tetragonal Co1 K1 O2 (P4/nmm) by DFT (r2SCAN) → enthalpy of formation -1.5 eV per atom
orthorhombic N8 Si5 Sr2 (Pmn2_1) by DFT (r2SCAN) → enthalpy of formation -1.4 eV per atom
hexagonal Hg3 Y1 (P6_3/mmc) by DFT (r2SCAN) → enthalpy of formation -0.4 eV per atom
trigonal Au1 Pt2 (P-3m1) by DFT (r2SCAN) → enthalpy of formation 0.0 eV per atom
cherepanovite (RhAs) by DFT-PBEsol → enthalpy of formation -0.5 eV per atom
HfGe2O6 (P42/mnm) by hybrid DFT (HSE06) → enthalpy of formation -2.3 eV per atom
tetragonal Ba3 In2 O6 (I4/mmm) by DFT (r2SCAN) → enthalpy of formation -2.4 eV per atom
TmRu2 (P63/mmc) by DFT (r2SCAN) → enthalpy of formation -0.4 eV per atom
orthorhombic Mg2 N3 V1 (Cmc2_1) by hybrid DFT (HSE06) → enthalpy of formation -1.0 eV per atom
tetragonal Cd5 O1 S4 (I-4m2) by DFT (r2SCAN) → enthalpy of formation -0.9 eV per atom
tetragonal Ca1 Se2 (P4/nmm) by DFT (r2SCAN) → enthalpy of formation -1.3 eV per atom
tetragonal Sm1 Sn1 Zr1 (P4/nmm) by DFT (r2SCAN) → enthalpy of formation -0.7 eV per atom
orthorhombic Bi1 Sb1 Te1 (Pnma) by hybrid DFT (HSE06) → enthalpy of formation -0.1 eV per atom
monoclinic Ag1 Br2 (C2/m) by r2SCAN+rVV10 → enthalpy of formation -0.3 eV per atom
monoclinic O3 Rb2 Te1 (C2/m) by r2SCAN+rVV10 → enthalpy of formation -1.6 eV per atom
hexagonal Bi3 O1 Te3 (P6_3/m) by r2SCAN+rVV10 → enthalpy of formation -0.4 eV per atom
orthorhombic Al3 Fe3 Mn2 (Immm) by DFT (r2SCAN) → enthalpy of formation -0.2 eV per atom
tetragonal ordered Ba1.5Sr0.5LuBiO6 (P-4m2) by DFT (r2SCAN) → enthalpy of formation -2.7 eV per atom
trigonal Ge1 In1 Te3 (P-31m) by rev-vdW-DF2 → enthalpy of formation -0.2 eV per atom
tetragonal Gd2 Se4 Sr1 (I-42d) by DFT (r2SCAN) → enthalpy of formation -2.2 eV per atom
K8As2Te (R-3m) by r2SCAN+rVV10 → enthalpy of formation -0.7 eV per atom
Dy2(SeO4)3 (Pbcn) by hybrid DFT (HSE06) → enthalpy of formation -1.7 eV per atom
orthorhombic As2 Hg3 O8 (Cmce) by hybrid DFT (HSE06) → enthalpy of formation -0.8 eV per atom [experiment: As2 Hg3 O8 (P21/c): formation enthalpy -1271 kJ/mol (298 K)]
CuPt-type PdAg by DFT (r2SCAN) → enthalpy of formation -0.1 eV per atom